Calculated properties

1. adsorbed H2S on bare Cu(110), non-dissociative adsorption, θ = 0.93 nm⁻²: rev-vdW-DF2 (remark: the same calculation in r2SCAN+rVV10 missed its lab check) adsorption energy (negative if bound) -0.64 eV